At the DFT (PBEsol) level, Mg8(TeO4)(SO4)7 (Cmm2) shows a bulk modulus B0 of 66 GPa.
According to r2SCAN+U, NiMo2O7 (P2_1) has a shear modulus μ of 18 GPa and an E-modulus of 45 GPa.
At the r2SCAN0 level, cubic Nd2O3 shows a crystallographic density Dx of 6.53 g/cm^3. Experiment gives it a density of 6.515 g/cm³ (cubic).
According to r2SCAN+rVV10, MgSn2Te4 (R-3m) has a bulk modulus B0 of 34 GPa.
At the G0W0@r2SCAN (with r2SCAN's spin-orbit coupling added) level, ordered Ga0.5Al1.5Te3 (P1) shows a minimum vertical band gap from one-shot GW with spin-orbit coupling of 2.04 eV and a theoretical difference between the direct and fundamental band gaps (G0W0+SOC) of 0.18 eV.
According to DFT (r2SCAN), K3WS4 (Pnma) has a magnetization M of 0.00 μB per atom.
At the r2SCAN+rVV10 level, Na2ZnH2Te (Pnma) shows a magnetization M of 0.00 μB per atom.
At the DFT (r2SCAN) level, a Hg2CuTi-type Mn2NiAl(110) slab shows a specific surface energy of 1.73 J/m2.